Computed values

formula  symmetry  theory  electron occupation of the 5p subshell per cesium atom  Cs 5p-band center vs. EF (occupied states) [eV]  electron occupation of the 3d subshell per copper atom  Cu 3d-band center vs. EF (occupied states) [eV]  electron occupation of the 6d subshell per americium atom  electron occupation of the 5f subshell per americium atom
orthorhombic CsCuAm2Se4  Cmcm, no. 63  r2SCAN+rVV10  6.0  -8.32  9.7  -2.29  1.9  6.5